First-principles data

| Formula | Symmetry | Case | Theory | Remark | b-axis lattice thermal conductivity κ_l at T = 300 K from Boltzmann transport theory in r2SCAN+U, with one element assigned a different mass [W m-1 K-1] | Lattice thermal conductivity along the c axis at 300 K (BTE, r2SCAN+U, one element's mass altered) [W m-1 K-1] |
|---|---|---|---|---|---|---|
| inverse spinel nickel ferrite | Imma, #74 | temperature: 300, mass of: Ni, mass: 183.8 | Boltzmann equation in r2SCAN+U, with Ni's mass set to 183.8 | without scattering by spins | 21.71 | 20.23 |
| CdCu3O4 | Pm-3n, #223 | temperature: 300, mass of: Cd, mass: 40.1 | Boltzmann equation in r2SCAN+U, with Cd's mass set to 40.1 | without scattering by spins | 10.91 | 10.91 |